Simulation summary

Cs4SSe4Te (No. 8) was studied in WC (remark: doubtful: it includes the strain energy of another functional's geometry), where its formation energy equals -0.83 eV/atom.